{"compound": "Al(CH3)3 adsorbed on Al/Co-terminated CoAl(110) precovered with 3.3 CH2CHCH2 per nm²", "system": "0.91 nm² cell", "method": "rev-vdW-DF2", "shortest bond from adsorbate Al to surface Co [Å]": 2.43, "shortest bond from adsorbate Al to surface Al [Å]": 2.98, "shortest bond from adsorbate C to surface Co [Å]": 2.08, "longest Al-C bond length within the adsorbate [Å]": 2.27, "Al-H bond length within the adsorbate [Å]": 1.94}